Formula  Space group  System  Method  Wavenumber of the lowest-lying optical phonon at the Brillouin zone centre (negative if imaginary) [cm-1]
γ''-NbNi3  -  +0.5% uniaxial strain along [110]  PET-OMat-S (machine-learned potential)  172.6
GaAsSSe3  P1  -  PET-MAD-S 1.6 (machine-learned potential)  54.37